Simulation summary

According to optB88-vdW, an isolated sheet of SnBiSbTe$_{4}$ in R3m (1 layer) (remark: doubtful) has an electron affinity of 4.51 eV.